Computed values

Ag3Te2(001) slab [P-421m], t_film = 10.2 Å / HSE06 / average DOS within approximately ±0.2 eV of the Fermi level: 0.447 states/eV per atom
In5Cu2Sr [C2/m] / PBEsol / average DOS within approximately ±0.2 eV of the Fermi level: 0.307 states/eV per atom
NbRu3Ni2Al4 [Amm2] / HSE06 / average DOS within approximately ±0.2 eV of the Fermi level: 0.324 states/eV per atom
Zr2Ti3Si4 [P21/c], (010) surface, 10.2 Å film / HSE06 / average DOS within approximately ±0.2 eV of the Fermi level: 0.519 states/eV per atom
Sc2Y3 [R-3m] / rMS-RPBEl / average DOS within approximately ±0.2 eV of the Fermi level: 1.656 states/eV per atom
Pt5MoV4 [P4/mmm] / vdW-DF-C09 / average DOS within approximately ±0.2 eV of the Fermi level: 0.764 states/eV per atom
Ti2Zr2C3N [R-3m] / vdW-DF3-opt1 / average DOS within approximately ±0.2 eV of the Fermi level: 0.245 states/eV per atom
ZnNi2Y(001) slab [Pmma], t_film = 13.0 Å / PBEsol / average DOS within approximately ±0.2 eV of the Fermi level: 0.632 states/eV per atom
Ni2TaTe2 [Pnma], two-dimensional (2D) nanosheet, 1L / r²SCAN+rVV10 / average DOS within approximately ±0.2 eV of the Fermi level: 0.471 states/eV per atom
Ca4YIn5 [P4/mmm] / HSE06 / average DOS within approximately ±0.2 eV of the Fermi level: 0.376 states/eV per atom
AgNiCaGe(100) slab [P4/nmm], t_film = 5.9 Å / r2SCAN (remark: doubtful) / average DOS within approximately ±0.2 eV of the Fermi level: 0.248 states/eV per atom
Ga2IrBa [R-3m] / PBEsol / average DOS within approximately ±0.2 eV of the Fermi level: 0.705 states/eV per atom / mean Fermi velocity ⟨v_F⟩: 5.191 10⁵ m/s